First-principles data

1. orthorhombic Ta7V (space group #47), +0.8% isotropic strain within the (100) plane: r2SCAN electronic density of states near the Fermi level (within about 0.2 eV) 1.324 states/eV per atom, strain energy 1.685 meV/atom, average in-plane stress (tensile positive) 1.964 GPa
2. tetragonal Ni5InAs (space group #123): PBEsol electronic density of states near the Fermi level (within about 0.2 eV) 0.233 states/eV per atom
3. hexagonal Ti3Ni2Ga3 (space group #189): r2SCAN electronic density of states near the Fermi level (within about 0.2 eV) 0.699 states/eV per atom
4. tetragonal IrRh6In (space group #123), uniaxial strain ε = +3% along [001]: OFR2 electronic density of states near the Fermi level (within about 0.2 eV) 0.932 states/eV per atom
5. Hf2Pd3Au4 (space group C2/m), +0.8% uniaxial strain along [010]: r2SCAN+D3(BJ)-ATM electronic density of states near the Fermi level (within about 0.2 eV) 0.306 states/eV per atom
6. Cs2IrF6 (space group Fm-3m): vdW-DF-C09 electronic density of states near the Fermi level (within about 0.2 eV) 0.913 states/eV per atom, spin polarization near E_F -97.69 %, largest atomic spin magnetic moment 0.667 μ_B
7. orthorhombic MnPt7 (space group #65), +0.75% isotropic strain within the (001) plane: mBEEF electronic density of states near the Fermi level (within about 0.2 eV) 1.023 states/eV per atom, spin polarization near E_F 12.52 %, largest atomic spin magnetic moment 4.100 μ_B
8. orthorhombic SrNiGa2 (space group #63): PBEsol electronic density of states near the Fermi level (within about 0.2 eV) 0.602 states/eV per atom